With HSEsol, we obtain for trigonal WMoS<sub>3</sub>Se [P3m1, #156] a calculated width of the largest electronic gap close to E<sub>F</sub> of 1.315 eV and a calculated HOMO-LUMO gap of 1.315 eV.
Calculations on Sc4In3AlN8 [Cm] with WC yield an enthalpy of formation of -1.30 eV/atom.
Calculations on monoclinic ZnSiS<sub>3</sub> [Cc, #9] with PBEsol yield a V/N of 20.3 Å3/atom.
With LDA, we obtain for a P<sub>S</sub> center (site 3 of 4) in monoclinic ordered Hg<sub>0.25</sub>Zn<sub>0.75</sub>S [Pm, #6] (+2% in-plane biaxial strain, (010)-oriented (hexagonal parent {11-20}), doping level 1 in 16) a calculated width of the largest electronic gap close to E<sub>F</sub> of 0.826 eV and a calculated HOMO-LUMO gap of 0.000 eV.
Calculations on the (110) surface of CsCl [Pm-3m] (8.4 Å film) with r²SCAN yield an E<sub>vac</sub> − E<sub>CBM</sub> of 0.45 eV.
Calculations on a Br_S center in Sb2SSeTe [P-1] (1 in 6) with r2SCAN+rVV10 (remark: doubtful: it includes the strain energy of another functional's geometry) yield a substitution energy of 0.01 eV.
In experiments on AlF3 (R-3c), the band gap is 11.0 eV (approximate value). Calculations on beta-aluminium trifluoride with HSE06@PBE yield a calculated width of the largest electronic gap close to E<sub>F</sub> of 9.751 eV and a calculated HOMO-LUMO gap of 9.751 eV.
With PBE, we obtain for the (100) facet of orthorhombic HInO<sub>2</sub> [Pmn2<sub>1</sub>, #31] (6.7 Å thick layer) a surface formation energy of 1.00 J/m².
Calculations on a Ga<sub>Cd</sub> center in trigonal ordered Cd<sub>0.5</sub>Hg<sub>0.5</sub>Se [P3m1, #156] (substitution level 1/9) with PBE yield a calculated HOMO-LUMO gap of 0.000 eV.
With PBEsol, we obtain for a Zn<sub>Co</sub> center in B20 cobalt monosilicide (substitution level 1/16) (remark: doubtful) a cell spin magnetic moment of 0.446 μB and a maximum site-projected spin moment of 0.040 μB.
Calculations on an O<sub>N</sub> center in rhombohedral Ti<sub>2</sub>CN [R-3m, #166] (doped with 14.3% oxygen) with LDA yield a density of electronic states g(E) within roughly 0.4 eV on either side of the Fermi level of 0.337 states/eV per atom.
Calculations on a Vac<sub>Cd</sub><sup>0</sup> center in trigonal CdHg<sub>2</sub>Te<sub>3</sub> [P3m1, #156] (24-atom host supercell, chemical potentials taken from the elemental phases) with revPBE (remark: doubtful: it includes the strain energy of another functional's geometry) yield a defect formation energy of 1.82 eV.
When Co (P63/mmc) is measured, a = 2.51, c = 4.09 Å and the density is 8.9 g/cm³ (hexagonal, 298 K). Calculations on hcp Co [P63/mmc] with PBEsol yield a cell parameter a of 2.453 Å, a unit-cell parameter c of 3.962 Å, a ρ of 9.483 g/cm^3, a mean nearest-neighbor separation of 2.435 Å and a minimum atomic pair distance r<sub>min</sub> of 2.435 Å.
Calculations on the (110) facet of cubic RuGe [Pm-3m, #221] (6.4 Å thick layer) with PBEsol yield a surface formation energy of 1.61 J/m².
Calculations on the (100) facet of tetragonal barium iron arsenide [I4/mmm, #139] (4.0 Å thick layer) with PBE (remark: doubtful) yield a surface formation energy of 1.06 J/m².
With PET-OMat-S (machine-learned potential), we obtain for rhombohedral NiMn [R-3m, #166] an enthalpy of formation of 0.06 eV/atom.